ceria (CeO2) [Fm-3m], Pb on Ce's site | r²SCAN | net atomic charge of Pb from Bader analysis, defect charge state +3: 2.20 e | net atomic charge of Pb from Bader analysis, defect charge state +2: 2.21 e | net atomic charge of Pb from Bader analysis, defect charge state 0: 2.16 e | net atomic charge of Pb from Bader analysis, defect charge state -2: 1.48 e